DFT results

According to hybrid DFT (HSE06), ZrTi5AlSb2 in Amm2 has a mean atomic volume of 18.9 Å^3/atom.
According to DFT (PBEsol), ZrSr₂O₂Se₂ in I4/mmm, #139 has a mean atomic volume of 20.0 Å^3/atom.
At the MACE-MPA-0 (machine-learned potential) level, CoFe₂ in P3̄m1, #164 (biaxial ε∥ = -1.2%, (0001) plane) shows a mean atomic volume of 11.5 Å^3/atom.
According to DFT (LDA), RuIrCo in P3m1 has a mean atomic volume of 12.5 Å^3/atom.